Calculated properties

| crystal | space group | method | independent-particle electronic dielectric constant | polarization-dependent absorption edge shift [eV] |
|---|---|---|---|---|
| CdInGaS₄ | R3m | r2SCAN+rVV10 with independent particles and r2SCAN+rVV10's gap | 6.43 | 0.53 |
| BaAlSiH | P3m1 | r2SCAN with independent particles and r2SCAN's gap | 12.41 | 0.00 |